First-principles data

[GAM] Ga₂Al₅P₄As₃ (space group R3m, rhombohedral), neutral Al vacancy (V_Al) (site 1 of 5), supercell size: 42 atoms (remark: doubtful: the moment doesn't fit the electron count, so bands are partly filled on this k-mesh): total magnetic moment per cell = 2.817 μ_B, maximum atom-resolved spin moment = 0.317 μ_B
[OFR2] M'-type yttrium tantalate, Cd atom occupying an Y lattice site (Cd_Y), 1 of 4 replaced: total magnetic moment per cell = 1 μ_B, maximum atom-resolved spin moment = 0.137 μ_B
[DFT (LDA)] Mg3Cd3S5Te (space group Cm), neutral Mg vacancy (next to 4 S), 36-atom cell (remark: doubtful: the moment doesn't fit the electron count, so bands are partly filled on this k-mesh): total magnetic moment per cell = 0.923 μ_B, maximum atom-resolved spin moment = 0.174 μ_B
[DFT-r2SCAN] Rb₂CrF₅ (space group P4/mmm, tetragonal), O atom occupying a F lattice site (O_F) (2-fold site), 1 of 20 replaced: total magnetic moment per cell = 1 μ_B, maximum atom-resolved spin moment = 2.524 μ_B
[optB86b-vdW] copper metasilicate (CuSiO₃) (space group Pmma, orthorhombic), Mg atom occupying a Si lattice site (Mg_Si), 12.5% Mg substitution (remark: not the ground state): total magnetic moment per cell = 6 μ_B, maximum atom-resolved spin moment = 0.602 μ_B
[r²SCAN+D3(BJ)] Cd₂Al₇GeAs₈S₂ (space group Cm, monoclinic), dopants far apart (remark: doubtful): total magnetic moment per cell = 0.222 μ_B, maximum atom-resolved spin moment = 0.086 μ_B
[DFT-PBEsol] MnFe₂Al (space group I4/mmm, tetragonal), As atom occupying an Al lattice site (As_Al), 1 of 8 replaced (remark: doubtful: the moment doesn't fit the electron count, so bands are partly filled on this k-mesh): total magnetic moment per cell = 1.203 μ_B, maximum atom-resolved spin moment = 2.392 μ_B
[DFT-PBEsol] Ti₂ZrMoTe₈, neutral Ti vacancy (V_Ti) in a sheet, supercell size: 24 atoms (remark: not the ground state; doubtful): total magnetic moment per cell = 0.000 μ_B
[DFT-r2SCAN] BaZrWN₄ (space group P2₁/m, monoclinic), neutral N vacancy (V_N) (site 2 of 3), supercell size: 28 atoms: total magnetic moment per cell = 1 μ_B, maximum atom-resolved spin moment = 0.132 μ_B
[r²SCAN+D3(BJ)-ATM] wurtz-stannite Cu₂CdSiS₄, vanadium atom occupying a Cd lattice site, 1 of 4 replaced: total magnetic moment per cell = 3 μ_B, maximum atom-resolved spin moment = 2.343 μ_B
[optB88-vdW] CaAg₂S₂ (space group P-3m1, trigonal), Hg atom occupying an Ag lattice site (Hg_Ag), 1 of 18 replaced (remark: doubtful: the moment doesn't fit the electron count, so bands are partly filled on this k-mesh): total magnetic moment per cell = 0.892 μ_B, maximum atom-resolved spin moment = 0.190 μ_B
[mBEEF] L12 VPt₃, Ge atom occupying a vanadium lattice site (Ge_V), 1 of 8 replaced (remark: doubtful): total magnetic moment per cell = 10.26 μ_B
[DFT-r2SCAN] La2Zr2O7 (space group Fd-3m), Ca substituting for Zr, 1 in 8: total magnetic moment per cell = 2 μ_B, maximum atom-resolved spin moment = 0.239 μ_B
[r²SCAN+D3(BJ)-ATM] Mg₂ZrO₄ (space group I4₁/amd, tetragonal), Na atom occupying a Mg lattice site (Na_Mg), 1 of 8 replaced: total magnetic moment per cell = 1 μ_B, maximum atom-resolved spin moment = 0.148 μ_B
[DFT-r2SCAN] orthorhombic copper germanate, Li atom occupying a Ge lattice site (Li_Ge), 1 of 6 replaced (remark: not the ground state): total magnetic moment per cell = 5 μ_B, maximum atom-resolved spin moment = 0.755 μ_B
[r²SCAN+rVV10] WMn₂Si (space group P4/mmm, tetragonal), neutral Mn-on-Si antisite defect (Mn_Si), supercell size: 32 atoms (remark: doubtful: the moment doesn't fit the electron count, so bands are partly filled on this k-mesh): total magnetic moment per cell = 1.963 μ_B, maximum atom-resolved spin moment = 2.803 μ_B
[DFT-PBEsol] V₃WAl₂C₂ (space group P3m1, trigonal), Mn atom occupying a vanadium lattice site (Mn_V) (site 3 of 3), 1 of 12 replaced (remark: doubtful): total magnetic moment per cell = 0.756 μ_B
[DFT-r2SCAN] Sr₈AuP₅ (space group I-4, tetragonal), neutral Sr vacancy (V_Sr) (site 1 of 2), supercell size: 28 atoms: total magnetic moment per cell = 2 μ_B
[DFT-PBEsol] rock-salt CaO (space group Fm-3m), In substituting for Ca, 1 in 27: total magnetic moment per cell = 1 μ_B, maximum atom-resolved spin moment = 0.251 μ_B
[r²SCAN-L] chromium pentafluoride (CrF₅) (space group C2/c, monoclinic), neutral F vacancy (V_F) (site 3 of 3), supercell size: 36 atoms: total magnetic moment per cell = 7 μ_B, maximum atom-resolved spin moment = 1.688 μ_B
[DFT-PBEsol] Rb₂CdNiF₆ (space group Fm-3m, cubic), Fe atom occupying a Ni lattice site (Fe_Ni), 1 of 4 replaced (remark: not the ground state): total magnetic moment per cell = 10 μ_B, maximum atom-resolved spin moment = 3.689 μ_B
[DFT-PBEsol] strontium dialuminate (SrAl₄O₇) (space group C2/c, monoclinic), Hg atom occupying an Al lattice site (Hg_Al) (site 1 of 2), 1 of 16 replaced: total magnetic moment per cell = 1 μ_B, maximum atom-resolved spin moment = 0.176 μ_B
[DFT-r2SCAN] pyrochlore gadolinium zirconate, S atom occupying an O lattice site (S_O) (next to 2 Zr), 1 of 28 replaced: total magnetic moment per cell = 56 μ_B, maximum atom-resolved spin moment = 6.929 μ_B
[BEEF-vdW] Ba2AlBiO6 (space group Fm-3m), Ir substituting for Bi, 1 in 4 (remark: doubtful: the moment doesn't fit the electron count, so bands are partly filled on this k-mesh): total magnetic moment per cell = 2.515 μ_B, maximum atom-resolved spin moment = 1.253 μ_B
[r²SCAN+rVV10] MgPbBr₄ (space group P2/m, monoclinic), Sb atom occupying a Pb lattice site (Sb_Pb), 1 of 4 replaced: total magnetic moment per cell = 1 μ_B, maximum atom-resolved spin moment = 0.389 μ_B
[PBE0] 6H-zinc sulfide, Ni atom occupying a Zn lattice site (Ni_Zn) (site 2 of 3), 1 of 18 replaced: total magnetic moment per cell = 2 μ_B, maximum atom-resolved spin moment = 1.461 μ_B
[TASK] NbSeI₃ (space group C2/c, monoclinic), As atom occupying a Se lattice site (As_Se), 1 of 8 replaced: total magnetic moment per cell = 1 μ_B, maximum atom-resolved spin moment = 0.454 μ_B
[N12] Cs₂Li₂HfSe₄ (space group C222, orthorhombic), Sr atom occupying a Cs lattice site (Sr_Cs), 1 of 8 replaced (remark: doubtful): total magnetic moment per cell = 0.008 μ_B, maximum atom-resolved spin moment = 0.001 μ_B
[DFT-PBEsol] Hf₂TiCrN₄ (space group I-4m2, tetragonal), neutral Cr vacancy (V_Cr), supercell size: 32 atoms (remark: doubtful): total magnetic moment per cell = 7.003 μ_B
[DFT-PBEsol] zinc-blende gallium nitride (space group F-43m, cubic), Cr atom occupying a Ga lattice site (Cr_Ga), 6.25% Cr substitution: total magnetic moment per cell = 2.926 μ_B, maximum atom-resolved spin moment = 2.216 μ_B
[DFT-PBEsol] hexagonal gallium(III) sulfide, As atom occupying a S lattice site (As_S) (site 1 of 3), 1 of 18 replaced (remark: doubtful): total magnetic moment per cell = 0.364 μ_B, maximum atom-resolved spin moment = 0.083 μ_B
[r²SCAN+rVV10] Cd₃ZnS₂Te₂ (space group P3m1, trigonal), neutral Zn vacancy (V_Zn), supercell size: 32 atoms (remark: doubtful): total magnetic moment per cell = 0.222 μ_B, maximum atom-resolved spin moment = 0.064 μ_B